Computed values

At the r2SCAN level, the H–O complex (H_i–O_Se) in 2H-WSe2 (2H polytype, at the measured lattice, charge +1, atom: Se with 3 W at 2.52 Å and 1 O at 2.86 Å, 2.9 Å from the defect) shows a ground-state Bader charge of Se of -0.53 e and a change in Se Bader charge relative to the perfect crystal of 0.02 e. According to r2SCAN, Se substituting for Si at the (110) stacking fault in tetragonal MoSi2 (molybdenum silicide) [I4/mmm] (one half-crystal displaced by 1/4[1-11] relative to the other) has a Q_Bader(Se), site nearest the fault plane of -0.69 e, a nearest-neighbour distance of Se at the site closest to the fault plane of 2.557 angstrom, a Q_Bader(Se), far from the fault of -0.66 e, a shortest interatomic distance to Se at a site far from the fault of 2.598 angstrom and a ΔV_rel at a site remote from the fault plane of 4.5 Å3. According to r2SCAN, Cu-site Se at the (111) ESF in cubic Cu [Fm-3m] has a Q_Bader(Se), site nearest the fault plane of -0.54 e, a nearest-neighbour distance of Se at the site closest to the fault plane of 2.584 angstrom, a Q_Bader(Se), far from the fault of -0.54 e, a shortest interatomic distance to Se at a site far from the fault of 2.585 angstrom and a ΔV_rel at a site remote from the fault plane of 7.8 Å3. At the r2SCAN level, Se replacing Ru at the coherent twin interface with (111) twin plane in cubic Ru [Fm-3m] shows a Q_Bader(Se), site nearest the fault plane of -0.36 e, a nearest-neighbour distance of Se at the site closest to the fault plane of 2.702 angstrom, a Q_Bader(Se), far from the fault of -0.38 e, a shortest interatomic distance to Se at a site far from the fault of 2.745 angstrom and a ΔV_rel at a site remote from the fault plane of 3.3 Å3. According to r2SCAN on r2SCAN+rVV10 geometries, a Se atom (bonded to 2 H, and to Co of the surface) of intact adsorbed H2Se on clean CoSi2(111) surface with Si–Co–Si trilayer termination (adsorbate coverage of 0.91 per nm²) (remark: at best metastable, as a reacted form is lower) has a Bader charge on Se in the ground state of 0.25 e, a Bader charge on core-ionised Se, counting the hole's positive charge of 0.14 e and a ΔN_Bader of the adsorbate (core-hole state minus ground state, overestimates charge transfer) of 0.75. At the r2SCAN level, Se on Te's site at the coherent twin boundary on (111) in CdTe [F-43m] (a rotation twin, charge 0) shows a Q_Bader(Se), site nearest the fault plane of -0.82 e, a nearest-neighbour distance of Se at the site closest to the fault plane of 2.696 angstrom, a Q_Bader(Se), far from the fault of -0.82 e, a shortest interatomic distance to Se at a site far from the fault of 2.696 angstrom and a ΔV_rel at a site remote from the fault plane of -13.9 Å3. At the r2SCAN (VASP) level, Se replacing Al at the coherent twin interface with (111) twin plane in cubic Al [Fm-3m] shows a Q_Bader(Se), site nearest the fault plane of -1.4 e, a minimum Se–Al separation for the site nearest the fault plane of 2.866 angstrom, an off-center displacement of Se at the site closest to the fault plane of 0.00 angstrom, a Q_Bader(Se), far from the fault of -1.5 e, a shortest nearest-neighbour distance d(Se–Al) at a site remote from the fault of 2.865 angstrom and a Se off-site displacement (far from the fault plane) of 0.00 angstrom. At the r2SCAN level, Se replacing N at the coherent twin interface with (111) twin plane in cubic BN [F-43m] (twinned by rotation, not reflection, net charge +1) shows a Q_Bader(Se), site nearest the fault plane of -1.23 e, a nearest-neighbour distance of Se at the site closest to the fault plane of 1.846 angstrom, a Q_Bader(Se), far from the fault of -1.24 e and a shortest interatomic distance to Se at a site far from the fault of 1.843 angstrom.